Computed values

We ran r2SCAN + spin-orbit coupling on Ba1 C1 O3 (space group C2/m, #12) and found that its valence spin splitting is 0.00 meV, its valence spin splitting coefficient α is 0.00 eV Å, its conduction spin splitting is 0.00 meV and its conduction spin splitting coefficient α is 0.00 eV Å.

When K2 P2 Rb2 Zn1 (space group R-3m, #166) is calculated with r2SCAN+rVV10, the mean Bader charge (Rb) is 0.73 e, the mean Bader charge (K) is 0.76 e, the mean Bader charge (Zn) is 0.07 e and the mean Bader charge (P) is -1.52 e.

We ran r2SCAN on YNi2In5 (space group Immm) and found that its volume is 21 Å³/atom.

We ran r2SCAN on Pd1 Rh3 Si2 (space group Pmc21, #26) and found that its permittivity at 633 nm (ε1) is 0.67 and its permittivity at 633 nm (ε2) is 19.

When Au1 Ga1 Hf1 Pd1 (space group F-43m, #216) is calculated with r2SCAN, the formation energy is -0.6 eV/atom.

When Ag1 Co2 F6 (space group P-1, #2) is calculated with HSE06, the computed band gap is 0.8 eV.

When Co1 Mg2 Rh9 (space group P4/mmm, #123) is calculated with r2SCAN, the mean Bader charge (Mg) is 1.62 e, the mean Bader charge (Co) is 0.51 e and the mean Bader charge (Rh) is -0.42 e.

We ran r2SCAN on Fe1 Nb1 Ta1 (space group I4mm, #107) and found that its unscreened plasma energy of free electrons is 4.75 eV, its least unscreened plasma energy over polarisations is 4.17 eV, its lowest plasmon is 20.52 eV, its plasmonic quality −ε1/ε2 at 633 nm is 0.09, its sunlight absorbed by an opaque piece is 37 % and its daylight through a 10 nm film is 16 %.

We ran r2SCAN on As2 Co1 Mn1 (space group Pmc21, #26) and found that its shear modulus is 66.4 GPa, its Young's modulus is 159 GPa, its Poisson ratio is 0.20, its density is 7.44 g/cm³, its hydrostatic bulk modulus is 87.1 GPa and its universal anisotropy index is 0.33.

We ran r2SCAN on Au3 Ba2 Ge4 In1 (space group P-4m2, #115) and found that its unscreened plasma energy of free electrons is 4.07 eV, its least unscreened plasma energy over polarisations is 2.45 eV, its lowest plasmon is 11.88 eV, its sunlight absorbed by an opaque piece is 42 %, its daylight through a 10 nm film is 25 % and its width of hyperbolic range is 0.00 eV.

When Mn1 Rb2 S4 Ti1 (space group Fddd, #70) is calculated with r2SCAN+rVV10, the mean Bader basin volume (Rb) is 29.5 Å³, the mean Bader basin volume (Mn) is 13.4 Å³, the mean Bader basin volume (Ti) is 10.1 Å³ and the mean Bader basin volume (S) is 35.9 Å³.

When NaMgSbSe3 (space group P21/m) is calculated with r2SCAN+rVV10, the field gradient Vzz (Na) is -0.41 ×10²¹ V/m², the field gradient's asymmetry (Na) is 0.42, the quadrupole coupling size (Na) is 1.03 MHz, the highest NQR line (Na) is 0.528 MHz, the field gradient Vzz (Mg) is 0.60 ×10²¹ V/m² and the field gradient's asymmetry (Mg) is 0.35.

When Au3 K1 Si2 (space group C2/m, #12) is calculated with r2SCAN, the reflectance (450 nm) is 42 %, the reflectance (550 nm) is 48 %, the reflectance (633 nm) is 50 % and the reflectance (650 nm) is 50 %.

When La1 Na1 O8 S2 (space group P-1, #2) is calculated with r2SCAN, the bulk modulus is 68 GPa.

We ran HSE06 on N6 Th3 W1 (space group Cmc21, #36) and found that its computed band gap is 3.2 eV.

When CoNiZn2 (space group Cmmm) is calculated with r2SCAN, the quadrupole coupling size (Ni) is 12.5 MHz, the highest NQR line (Ni) is 6.24 MHz, the field gradient Vzz (Zn) is -3.20 ×10²¹ V/m², the field gradient's asymmetry (Zn) is 0.23, the quadrupole coupling size (Zn) is 9.44 MHz and the highest NQR line (Zn) is 2.80 MHz.